According to scalar-relativistic r2SCAN, a free pair of neutral helium and hafnium atoms (energetically lowest electronic state obtained) has a highest occupied one-electron energy level at an internuclear separation of 2.4 Å of -3.71 eV, a highest occupied one-electron energy level at an internuclear separation of 2.6 Å of -3.68 eV, a highest occupied one-electron energy level at an internuclear separation of 2.8 Å of -3.67 eV, a highest occupied one-electron energy level at an internuclear separation of 3 Å of -3.69 eV and a highest occupied one-electron energy level at an internuclear separation of 3.25 Å of -3.72 eV.
At the scalar-relativistic r2SCAN level, a free pair of neutral hydrogen and potassium atoms (energetically lowest electronic state obtained) shows a highest occupied one-electron energy level at an internuclear separation of 1.2 Å of -3.06 eV, a highest occupied one-electron energy level at an internuclear separation of 1.3 Å of -3.18 eV, a highest occupied one-electron energy level at an internuclear separation of 1.4 Å of -3.28 eV, a highest occupied one-electron energy level at an internuclear separation of 1.5 Å of -3.37 eV, a highest occupied one-electron energy level at an internuclear separation of 1.6 Å of -3.43 eV and a highest occupied one-electron energy level at an internuclear separation of 1.8 Å of -3.48 eV.